Formula  Space group  Functional  Bulk modulus B [GPa]
Ca5 Nb1 O6  C2/m  SevenNet-l3i5 (machine-learned potential)  118
Ga1 Ir1 Mg1 Zr1  F-43m  PET-OMAD-S (machine-learned potential)  138
Bi1 Sb1 Sn1 Sr2  P2_1/m  PET-MAD-S 1.6 (machine-learned potential)  28
Cu2 S2 Se1 Zr1  Cm  PET-OMAD-S+D3(BJ) (machine-learned potential)  67
Mo2CSi  Pmn21  MACE-MPA-0 (machine-learned potential)  234
C2 S1 Se1 Zr4  P-6m2  HSE06  170
ScInN2  P2/m  r²SCAN  198
As1 Ba2 Li2 Sb1  P-6m2  PET-OMat-S+D3(BJ) (machine-learned potential)  35
Au3 Si1 Sr2  Pmm2  PBEsol  63
Cs3 S3 Sb1  R3m  PBEsol  12
La1 Ru1 Sn3  I4mm  PBEsol  87
CuAgS4O10  P-1  MACE-MPA-0+D3(BJ) (machine-learned potential)  22